{"compound": "pristine (001) facet of m-HfO2", "system": "Cl atom (bonded to Ti, and to Hf of the surface) of intact adsorbed TiCl4, θ = 0.95 nm⁻²", "method": "r2SCAN on r2SCAN+rVV10 geometries", "remark": "the surface is metastable, as it has a lower form; at best metastable, as a reacted form is lower", "Bader charge of Cl (ground state) [e]": -0.62, "Bader charge of Cl (with the core hole, counting its charge) [e]": 0.03, "adsorbate's gain of Bader electrons with the core hole (which overstates the charge transfer)": 0.21}